Calculated properties

HgSnSe (space group Cmme), at 1.5 GPa; DFT (PBEsol); V/N: 24.7 A^3/atom